compound, space group, method, formation energy [eV per atom]
MgBaSbF, "P4/nmm, tetragonal", r2SCAN meta-GGA, -2.21
Zn3Cr3O8, C2/m, HSEsol, -2.01
Heusler MnNi2Ge, "Fm-3m, cubic", r2SCAN meta-GGA, -0.29
Cu3Ag3P2S8, "P1, triclinic", r2SCAN+rVV10, -0.31
CuYCaAs2, "P63mc, hexagonal", r2SCAN meta-GGA, -1.27
Al2V3C, "P4132, cubic", r2SCAN meta-GGA, -0.47
Y2CSe, "R-3m, rhombohedral", r2SCAN meta-GGA, -1.41
ZnCa3O, "I4/mcm, tetragonal", r2SCAN meta-GGA, -1.34